First-principles data

4H-SiC, P63mc before relaxation by PET-MAD-S 1.6+D3(BJ) (machine-learned potential) -> relative energy vs. the R3m polymorph 2.45 meV per atom
GeSe (space group P6<sub>3</sub>/mmc) by r²SCAN+rVV10 (remark: doubtful: it includes the strain energy of another functional's geometry) -> relative energy vs. the R3m polymorph 106.9 meV per atom